Computed values

HSE06 run on gallium nitride (GaN), Li_{Ga}-Li_{i} pair, charge 0, spin 1/2, about Cs symmetry, nucleus: Li with 4 N at 1.85 to 2.29 Å, 1 Li at 2.03 Å and 3 Ga at 2.47 to 2.58 Å, part of the defect, 3.11 Å from the atom with the most spin finished: isotropic ⁷Li hyperfine coupling a = 1.97 MHz, axial ⁷Li hyperfine coupling b (A∥ = a + 2b) = 0.77 MHz, quadrupole coupling eQVzz/h of ⁷Li = -0.41 MHz, field-gradient asymmetry η = 0.52, net spin on the atom (in its Voronoi cell) = -0.001 electrons
transition-state theory on RPBE//r²SCAN+rVV10 run on low-cristobalite SiO2(101) carrying 4.9 single (Q³) SiOH groups per 100 Å², reaction Y-O-H* + ZrCl4 → Y-O-ZrCl3* + HCl (next cycle's ligand exchange; following O-H* + YCp3 → O-Y(C5H5)2* + CpH and then O-Y(C5H5)2* + H2O → O-Y(C5H5)(OH)* + CpH and then O-Y(C5H5)(OH)* + H2O → O-Y(OH)2* + CpH; the grafted Y is bonded to three O and one OH of the surface), computational cell spanning 1.63 nm^2 (remark: r2SCAN+rVV10 missed its lab check on barriers; a surface group had already gained or lost an atom, unlike in the equation; the products lie above the transition state; the starting fragment isn't quite the equation's) finished: log10 of the rate constant of crossing the barrier in s⁻¹ (from the adsorbed state, 100 °C) = -1.0, log10 of the rate constant of crossing the barrier in s⁻¹ (from the adsorbed state, 200 °C) = 1.8, log10 of the rate constant of crossing the barrier in s⁻¹ (from the adsorbed state, 300 °C) = 3.7, log10 of the rate constant of crossing the barrier in s⁻¹ (from the adsorbed state, 400 °C) = 5.0
r²SCAN-D4/SMD//B3LYP-D4 run on reaction in which HF cleaves the Ta–N bond of TaO(OH)2-NHTaO(OH)2, a model fragment of an oxidised tantalum nitride surface, in an aqueous medium, 1 M etchant, 3 more waters treated explicitly, bond from the metal to the incoming group forms first (remark: this method missed its lab check; the metal has fewer neighbors than in many solids, so may react far more easily than its film; the metal may hold too few waters; ωB97M-V's barriers on metals are below measured ones; forms with a further bridge, which can be much lower, were left out) finished: Gibbs energy barrier at 25 °C (largest rise from the reactants or any minimum reached first) = 47.2 kJ/mol, log10 of the Eyring rate per bond in s⁻¹ (25 °C, 1 mol/L of etchant) = 4.5
r²SCAN run on amorphous Ga-Zn-O with Ga:Zn = 2:1, O atom (neighbours Ga at 1.85 Å (which has 4 O), Ga at 1.91 Å (5 O), Ga at 2.00 Å (4 O); 2.62 Å from the defect) at interstitial H (charge -1; as H on metal; nearest metals Ga at 1.6 Å, Ga at 2.5 Å, Ga at 2.9 Å, Ga at 3.0 Å and Ga at 3.2 Å) (remark: such values missed their lab check; a learned potential made the glass; usually not the lowest form at this charge; the sign means little, as η is near 1) finished: quadrupole coupling C_Q of ¹⁷O = 4.65 MHz, field-gradient asymmetry η = 1
ωB97X-D3(BJ) run on first-order saddle point on the gas-phase protolysis pathway from Mo(CH3O)2Cl3 + CH3OH to Mo(CH3O)3Cl2 + HCl, via the spin-doublet route finished: magnitude of the imaginary frequency = 90 cm-1, total Hirshfeld charge on the first reactant's atoms = 0.05 e, net spin population on the first reactant's atoms = 0.93
LAK on r²SCAN geometries run on amorphous Ga-Zn oxide (Ga:Zn = 5:1), O atom (bonded to 3 Ga; 3.37 Å from the defect) at an O vacancy (charge 0; the missing O was bonded to 3 Ga; nearest metals Ga at 1.4 Å, Ga at 1.6 Å, Ga at 2.6 Å, Ga at 3.3 Å and Ga at 3.3 Å) (remark: such values missed their lab check; a learned potential made the glass; includes a lasting rearrangement of the glass) finished: quadrupole coupling C_Q of ¹⁷O = 6.28 MHz
PBEsol run on amorphous InGaZnO4 with 6.9 OH per nm², band of the Ga-O stretch of O bonded to Ga and Mo (mixed with the Mo-O stretch of O bonded to Ga and Mo; one mode per cell) at the reacting site before the step O-MoO2Cl* + H2O → O-MoO2(OH)* + HCl (earlier: MoO2Cl2 binds at O-H and loses Cl as HCl), 1.2 nm² cell (remark: such values missed their lab check in r2SCAN+rVV10; one small patch, and a learned potential made the glass; less sure, as it couples to atoms that were held) finished: harmonic wavenumber = 464 cm-1
HSE06 ΔSCF on r²SCAN+rVV10 geometries run on bare (0001) surface of α-Al2O3, surface Al atom (bonded to 3 O, and to N of the adsorbate; 0.4 Å above the adsorbate-free surface's top heavy atom) beside intact adsorbed SiH2(NMe2)2, adsorbate coverage of 0.73 per nm² (remark: its lab check passed, but had no case like this; partly dissociated, with a bond stretched by over 18%; a bond of the surface opens) finished: core-level Al 2p3/2 binding-energy shift (relative to the substrate's own line) = -0.26 eV
r²SCAN + T-matrix and Boltzmann transport run on cubic boron arsenide (F-43m), Ti_{B} defect, net charge -1, 2 unpaired e⁻, Ti relaxes off-site to a V-Ti_i-like complex, 1E20 defects/cc, no scattering by free electrons or holes (remark: this method missed its lab check on dopants that give free carriers; leaves out scattering by the defect's spin or reorientation) finished: mean phonon-defect scattering rate (1.5 THz) = 1.1 ns⁻¹, mean phonon-defect scattering rate (2 THz) = 4.7 ns⁻¹, mean phonon-defect scattering rate (3 THz) = 110 ns⁻¹, mean phonon-defect scattering rate (4 THz) = 110 ns⁻¹, mean phonon-defect scattering rate (6 THz) = 150 ns⁻¹, mean phonon-defect scattering rate (8 THz) = 120 ns⁻¹
transition-state theory with Eckart tunneling on PBE0-D3(BJ)//ωB97X-D3(BJ) run on gas-phase protolysis MoCp2Cl2 + N2H4 → Mo(NH2NH)Cp2Cl + HCl (remark: the same calculation in ωB97M-V missed its lab check on rates) finished: log10 of the rate constant in cm³ molecule⁻¹ s⁻¹ (100 °C, high-pressure limit) = -29.2, log10 of the rate constant in cm³ molecule⁻¹ s⁻¹ (200 °C, high-pressure limit) = -26.2, log10 of the rate constant in cm³ molecule⁻¹ s⁻¹ (300 °C, high-pressure limit) = -24.2, log10 of the rate constant in cm³ molecule⁻¹ s⁻¹ (400 °C, high-pressure limit) = -22.8
DD-r²SCAN run on diamond cubic Si (Fd-3m), Ga on Si's site next to interstitial Ni, net spin 1 μB at charge 0 and 0 μB at charge -1 (remark: such values missed their lab check) finished: relaxation energy (charge 0, from the geometry of charge -1) = 0.10 eV, Huang Rhys factor (charge 0, from the geometry of charge -1) = 6.7, effective phonon energy (charge 0, along the 0/-1 configuration coordinate) = 15 meV, relaxation energy (charge -1, from the geometry of charge 0) = 0.10 eV, Huang Rhys factor (charge -1, from the geometry of charge 0) = 6.7, effective phonon energy (charge -1, along the 0/-1 configuration coordinate) = 15 meV
r²SCAN with HSE06 band edges run on InAlP2 (P-4m2), interstitial N (remark: a lower state may be missing) finished: transition level above valence band (+1/0) = 0.43 eV, transition level below conduction band (+1/0) = 1.84 eV, transition level above valence band (0/-1) = 1.06 eV, transition level below conduction band (0/-1) = 1.21 eV
r²SCAN-D4/SMD//B3LYP-D4 run on Ge–F bond-breaking reaction of Ge(OH)3-F with H3PO4 in water, 3 additional explicit water molecules, 1 M etchant, associative mechanism (remark: this method missed its lab check) finished: Gibbs energy barrier at 25 °C (largest rise from the reactants or any minimum reached first) = 43.3 kJ/mol, log10 of the Eyring rate per bond in s⁻¹ (25 °C, 1 mol/L of etchant) = 5.2
r²SCAN+rVV10//rev-vdW-DF2 run on surface reaction SiH2Cl2* → SiHCl2* + H* on silicon-terminated NbSi2(10-12) precovered with 3.9 N(CH3)2/nm², periodic surface cell of 1.53 square nanometres (remark: the same calculation in rev-vdW-DF2 missed its lab check on clean surfaces' barriers; the surface itself rearranges; the layer rearranges into a higher form than its reference, and a lower one may exist; getting through the layer probably has a higher barrier; it binds differently on the clean surface) finished: energy of the transition state less that on the clean surface, both relative to the gas = 0.66 eV
r²SCAN run on amorphous In-Ga-Zn oxide (In:Ga:Zn = 1:4:1), O atom (bonded to 2 Ga and 1 Zn; 3.05 Å from the defect) at an O vacancy holding one H (charge -1; as H on metal; the missing O was bonded to 1 In, 2 Ga and 1 Zn; nearest metals Zn at 2.1 Å, In at 2.2 Å, Ga at 2.2 Å, Ga at 2.8 Å and Zn at 3.1 Å) (remark: such values missed their lab check; a learned potential made the glass; it may ionize in a larger cell; metals trap two of the electrons, and in HSE06 such forms are almost never as stable as charge +1) finished: quadrupole coupling C_Q of ¹⁷O = 5.52 MHz, field-gradient asymmetry η = 0.60
HSEsol run on germanium (Ge), Os_{Ge} defect, most stable configuration of each charge state finished: isotropic principal value of the elastic dipole (positive if it expands the crystal) (charge 0) = -1.7 eV
r²SCAN run on Ga hopping along the Rh/TiN coincidence interface (Rh(111) ∥ TiN(111), Ti-terminated), 16:13 lattice match, 13.9° rotation, strains of -0.4% and -0.4% in TiN (remark: this method missed its lab check; an idealized interface) finished: energy of the substitutional Ga above the most stable state of Ga there = 0.00 eV
LAK on r²SCAN geometries run on amorphous Ga-Zn-O with Ga:Zn = 1:1, O atom (bonded to 2 Ga and 1 Zn; 2.71 Å from the defect) at an O vacancy holding one H (charge +1; as H on metal; the missing O was bonded to 2 Ga and 1 Zn; nearest metals Ga at 1.5 Å, Ga at 2.1 Å, Zn at 2.3 Å, Ga at 3.3 Å and Ga at 3.4 Å) (remark: such values missed their lab check; a learned potential made the glass) finished: quadrupole coupling C_Q of ¹⁷O = 4.13 MHz
optB88-vdW//rev-vdW-DF2 run on N2H4* on Ru(0001) bearing 1.9 pre-adsorbed 1,3-cyclohexadiene (chd) molecules per nm², 1.59 nm² cell, chd: 1,3-cyclohexadiene (remark: the same calculation in rev-vdW-DF2 missed its lab check on clean surfaces) finished: adsorption energy (negative if bound) = -1.29 eV
TASK on r²SCAN+rVV10 geometries run on ferroelectric Pca2_1 ZrO2(111) film sandwiched between Ru(0001) electrodes under short-circuit conditions, 6 cation planes thick, hcp Ru strained to fit the film, abrupt single-domain model, polarization counted from cubic fluorite, with 1/2 F added for each outermost cation at its top interface, at the top electrode (remark: the same calculation in r2SCAN+rVV10 missed its lab check; rough, as the potential in the film isn't linear; includes any change in the interface's bonding) finished: change in the electron barrier on polarization switching (pointing away from the electrode minus toward it) = -0.36 eV
optB88-vdW on rev-vdW-DF2 geometries run on bare (111)-oriented rhodium surface, ordered monolayer of the amine C18H39N (R-NH2 → RNH2*, R = octadecyl), 4.02 × 10¹⁴ molecules/cm², 1 per cell (remark: not checked against measurements; noisy by about 0.05 eV) finished: work function of the uncoated surface = 5.46 eV
r²SCAN run on Ta at the coincidence interface of Ir(111) with Al-terminated α-Al2O3(0001), one solute atom per 0.77 nm², matched at 3:1 surface cells, rotated by 30°, Al2O3 strained by -1.1% and -1.1% (remark: this method missed its lab check; an idealized interface, with no sites tried inside the Al2O3; the cell's two interfaces act on each other across the thin layer) finished: Rice-Wang change in the work of separation per solute atom (negative if embrittling) (solute on the Ir fracture surface) = 0.07 eV, change in the work of separation per area (solute on the Ir fracture surface) = 0.01 J/m²
r²SCAN run on interstitial Fe in a-SiCN:H with 39 at.% H, q = +3, E_F = E_g/2 above the VBM, average of the lowest-energy sites of all cells (remark: not checked against measurements; the glass is a bond-switching model; charge or spin leaves the guest in some cells; an electronic state is unsure; the glass settled further in some cells) finished: solution energy (against bulk Fe) = 7.31 eV, solution energy (against a free Fe atom) = 2.68 eV
r²SCAN run on Ta4N3 (I4/mmm), Be on Ta's site, vacancy-ordered rock-salt structure, the lowest of the inequivalent sites finished: Bader charge of Be = 1.44 e, magnetic moment of Be = 0 μB, relaxation volume = -3.4 Å³, shortest Be-N distance = 1.73 Å